clean Mo(110), reaction Hf(NMe2)4 → C8H23HfN4* + H* (by C-H scission; Hf(NMe2)4 = tetrakis(dimethylamido)hafnium), lateral cell area: 1.12 nm² | optB88-vdW//r²SCAN+rVV10 (remark: not checked against measurements) | reaction energy (from the separated reactants to the adsorbed products) -3.82 eV
Si-CH₃-terminated amorphous SiO₂ (4.1 groups per nm²), reaction Ru(tmm)(CO)3 → Ru(tmm)(CO)2* + CO (Ru(tmm)(CO)3 = tricarbonyl(trimethylenemethane)ruthenium), lateral cell area: 1.45 nm² | r²SCAN+rVV10 (remark: not checked against measurements; may include the release of crowding strain; one patch of a glass that a learned potential made; the slab may have a lower form) | reaction energy (from the separated reactants to the adsorbed products) 0.94 eV | reaction energy (from the separated reactants to the separated products) 1.16 eV | desorption energy of the gaseous product 0.21 eV